DFT results

Ru (0001), bare, reaction RuO4 → RuO4* (between the inhibitors) at a full inhibitor layer of butanal (bound by butanal → C4H7O* + ½ H2; 3.8 per nm²), lateral cell area 1.57 nm², under 10 Pa of gas
functional: transition-state theory on optB88-vdW//r2SCAN+rVV10
remark: not checked against measurements; from a constrained structure, not a true saddle; the adsorbed precursor is ionized, so this holds only at about one per cell; the inhibitors move aside, over an unknown barrier; the top may be a constrained point on the way into the layer; with estimated vibrations
base-10 logarithm of the per-site net rate in s⁻¹ at 150 °C, assuming no competing reactions: 3.9
base-10 logarithm of the per-site net rate in s⁻¹ at 250 °C, assuming no competing reactions: 3.8
base-10 logarithm of the per-site net rate in s⁻¹ at 350 °C, assuming no competing reactions: 3.4

Mo (110), bare, reaction MoCp2H2 → C10H11Mo* + H* (by C-H scission; MoCp2H2 = bis(cyclopentadienyl)dihydridomolybdenum), lateral cell area 1.12 nm², under 10 Pa of gas
functional: transition-state theory on rev-vdW-DF2//r2SCAN+rVV10
remark: this method missed its lab check on sticking probabilities; assumes that the H is carried off; the adsorbed molecule has a nearly broken bond; with estimated vibrations
base-10 logarithm of the per-site net rate in s⁻¹ at 150 °C, assuming no competing reactions: 4.2
base-10 logarithm of the per-site net rate in s⁻¹ at 250 °C, assuming no competing reactions: 4.2
base-10 logarithm of the per-site net rate in s⁻¹ at 350 °C, assuming no competing reactions: 4.1
base-10 logarithm of the per-site net rate in s⁻¹ at 450 °C, assuming no competing reactions: 4.1

OH-terminated amorphous TiO2 (4.1 OH nm⁻²), reaction O-[C4H12NSi]* + HfCl4 → O-HfCl3* + [C4H12NSi]Cl* at a full inhibitor layer of bis(dimethylamino)dimethylsilane (bound by SiMe2(NMe2)2 + H* → SiC4H12N* + C2H7N; 2.0 per nm²), less one molecule per cell,, lateral cell area 1.46 nm², under 10 Pa of gas
functional: transition-state theory on HSE06-D3(BJ)//r2SCAN+rVV10
remark: not checked against measurements; a higher saddle may lie on the way; one patch of a glass that a learned potential made; the product can fall back, so it assumes a further step that takes 1 s; with estimated vibrations
base-10 logarithm of the per-site net rate in s⁻¹ at 150 °C, assuming no competing reactions: -12.9
base-10 logarithm of the per-site net rate in s⁻¹ at 250 °C, assuming no competing reactions: -10.5
base-10 logarithm of the per-site net rate in s⁻¹ at 350 °C, assuming no competing reactions: -8.8

hydroxylated monoclinic ZrO2(-111), with 4.5 bridging OH per nm², reaction C4H12NOSi* + H2O → C4H13NOSi + OH* at a full inhibitor layer of bis(dimethylamino)dimethylsilane (bound by SiMe2(NMe2)2 + H* → SiC4H12N* + C2H7N; 2.3 per nm²), 1.33 nm² cell, gas at 10 Pa
functional: transition-state theory on r2SCAN+rVV10
remark: this method missed its lab check on layers' densities and losses; a higher saddle may lie on the way
base-10 logarithm of the per-site net rate in s⁻¹ at 150 °C, assuming no competing reactions: -5.2
base-10 logarithm of the per-site net rate in s⁻¹ at 250 °C, assuming no competing reactions: -3.9
base-10 logarithm of the per-site net rate in s⁻¹ at 350 °C, assuming no competing reactions: -3.2
base-10 logarithm of the per-site net rate in s⁻¹ at 450 °C, assuming no competing reactions: -2.6

NH2/NH-terminated amorphous Si3N4 (4.3 NH2/nm², 4.3 NH/nm²), reaction [C6H5S]* + MoO2Cl2 → Cl* + [C6H5S]MoO2Cl at a full inhibitor layer of benzenethiol (bound by PhSH + NH2* → C6H5S* + NH3; 3.4 per nm²), lateral cell area 1.16 nm², under 10 Pa of gas
functional: transition-state theory on ωB97M-V//r2SCAN+rVV10
remark: not checked against measurements; its edge-sharing tetrahedra may be unusually reactive; one patch of a glass that a learned potential made; the slab has a lower form; with estimated vibrations
base-10 logarithm of the per-site net rate in s⁻¹ at 250 °C, assuming no competing reactions: -12.2
base-10 logarithm of the per-site net rate in s⁻¹ at 400 °C, assuming no competing reactions: -9.8
base-10 logarithm of the per-site net rate in s⁻¹ at 550 °C, assuming no competing reactions: -8.2

amorphous SiO2 with 4.1 OH per nm², reaction [C2F3O2]* + Ru(tmm)(CO)3 → [C2F3O2]Ru(tmm)(CO)2* + CO (Ru(tmm)(CO)3 = tricarbonyl(trimethylenemethane)ruthenium) at a full inhibitor layer of CF3COOH (bound by CF3COOH + OH* → C2O2F3* + H2O; 3.4 per nm²), less one molecule per cell,, 1.45 nm² cell, gas at 10 Pa
functional: transition-state theory on ωB97M-V//r2SCAN+rVV10
remark: not checked against measurements; an unconfirmed saddle; one patch of a glass that a learned potential made; the slab has a lower form; with estimated vibrations
base-10 logarithm of the per-site net rate in s⁻¹ at 150 °C, assuming no competing reactions: -13.2
base-10 logarithm of the per-site net rate in s⁻¹ at 250 °C, assuming no competing reactions: -11.0
base-10 logarithm of the per-site net rate in s⁻¹ at 350 °C, assuming no competing reactions: -9.5

Cu (111), bare, reaction [Cl]* + Ru(EtCp)2 → EtCp* + [Cl]Ru(EtCp) (Ru(EtCp)2 = bis(ethylcyclopentadienyl)ruthenium) at a full inhibitor layer of trichloro(propyl)silane (bound by Si(nPr)Cl3 → SiC3H7Cl2* + Cl*; 2.0 per nm²), less one molecule per cell,, lateral cell area 1.48 nm², under 10 Pa of gas
functional: transition-state theory on optB88-vdW//r2SCAN+rVV10
remark: not checked against measurements; a lower path may exist; from a constrained structure, not a true saddle; the products lie above the transition state; with estimated vibrations
base-10 logarithm of the per-site net rate in s⁻¹ at 150 °C, assuming no competing reactions: -18.5
base-10 logarithm of the per-site net rate in s⁻¹ at 250 °C, assuming no competing reactions: -13.6
base-10 logarithm of the per-site net rate in s⁻¹ at 350 °C, assuming no competing reactions: -11.0

OH-terminated amorphous Al2O3 (7.2 OH nm⁻²), reaction [C6H6N]* + Mo(cht)(CO)3 → [C6H6N]Mo(cht)(CO)2* + CO (Mo(cht)(CO)3 = tricarbonyl(cycloheptatriene)molybdenum) at a full inhibitor layer of aniline (bound by aniline + OH* → C6H6N* + H2O; 4.5 per nm²), less one molecule per cell,, lateral cell area 1.11 nm², under 10 Pa of gas
functional: transition-state theory on rev-vdW-DF2//r2SCAN+rVV10
remark: not checked against measurements; a spectator ligand has slipped on or left its metal; from a constrained structure, not a true saddle; one patch of a glass that a learned potential made; the slab has a lower form; with estimated vibrations
base-10 logarithm of the per-site net rate in s⁻¹ at 150 °C, assuming no competing reactions: -24.4
base-10 logarithm of the per-site net rate in s⁻¹ at 250 °C, assuming no competing reactions: -20.2
base-10 logarithm of the per-site net rate in s⁻¹ at 350 °C, assuming no competing reactions: -17.3